Calculated properties

* monoclinic LiBO₂ (lithium metaborate) (space group Cc, monoclinic): r²SCAN for the defects, against the other code's G0W0 band edges Fermi-level limit for hole doping measured upward from the one-shot GW valence band top 2.45 eV, n-type Fermi-level limit below the G₀W₀ conduction band edge 5.12 eV